Q: What does r²SCAN+D4 give for YOBr (space group P4/nmm)?
A: The DOS effective mass of electrons m_de is 0.77 m_e, the smallest splitting between the lowest and next conduction bands near the conduction band minimum is 0.27 eV, the effective electron mass m_n* in the direction of lowest mass is 0.57 m_e, the maximum directional electron effective mass is 1.37 m_e, the energy of the next band above the CBM at the same k-point, relative to the CBM is 0.30 eV and the density of states effective mass of holes m_dh is 1.73 m_e.

Task: estimate the r²SCAN+D4 result for HfNCl (space group R-3m).
Answer: DOS effective mass of electrons m_de 3.12 m_e, smallest splitting between the lowest and next conduction bands near the conduction band minimum 1.25 eV, effective electron mass m_n* in the direction of lowest mass 0.60 m_e, energy of the next band above the CBM at the same k-point, relative to the CBM 1.27 eV, density of states effective mass of holes m_dh 1.30 m_e and minimum energy spacing between the highest and second-highest valence bands near the band edge 1.40 eV

Task: estimate the r²SCAN+D4 result for ScOBr (scandium oxybromide) (space group P4/nmm, tetragonal).
Answer: DOS effective mass of electrons m_de 8.60 m_e, smallest splitting between the lowest and next conduction bands near the conduction band minimum 0.00 eV, effective electron mass m_n* in the direction of lowest mass 1.99 m_e, maximum directional electron effective mass 7.30 m_e, energy of the next band above the CBM at the same k-point, relative to the CBM 0.17 eV and density of states effective mass of holes m_dh 5.57 m_e